RPBE + transition-state theory with a kT/h prefactor run on regular Si-O bond near the interface of SiO2 on Si(001), 0.7 Å into the amorphous SiO2 from interface 1, total charge 0, reaction: among the atoms of Si-O + H2O, a step that breaks O-H and forms Si-O and O-H (remark: one path at one site in one model; a more direct path may be much lower; not checked against measurements) finished: decadic logarithm of the ZPVE-corrected rate constant of the reverse reaction in s⁻¹ at 125 °C = 9.1, decadic logarithm of the ZPVE-corrected rate constant of the reverse reaction in s⁻¹ at 400 °C = 10.9
HSE06 + transition-state theory with a kT/h prefactor run on Si DB with three Si nearest neighbours near the interface of Si(001)/SiO2/HfO2, 0.6 Å into the Si from interface 4, the lower (001) face of Si against SiO2, total charge 0, reaction: Si-H + H2O → Si-OH + H2 (remark: one path at one site in one model; an end point may not be fully relaxed; more than one step, with one saddle converged; the products have a lower arrangement; not checked against measurements) finished: decadic logarithm of the ZPVE-corrected rate constant of the reverse reaction in s⁻¹ at 125 °C = -8.7, decadic logarithm of the ZPVE-corrected rate constant of the reverse reaction in s⁻¹ at 400 °C = 0.4
HSE06 + transition-state theory with a kT/h prefactor run on SiO2/Si0.75Ge0.25(110) interface with the Si0.75Ge0.25 strained to Si, Si dangling bond (backed by three Si, a centre of the Pb family) near the interface, 0.7 Å into the Si0.75Ge0.25 from interface 2, total charge +1, reaction: Si-H → bare Si + H in a nearby bond (remark: one path at one site in one model; may include a change elsewhere in the stack; this method missed its lab check) finished: decadic logarithm of the ZPVE-corrected rate constant of the reverse reaction in s⁻¹ at 125 °C = 5.2, decadic logarithm of the ZPVE-corrected rate constant of the reverse reaction in s⁻¹ at 400 °C = 8.6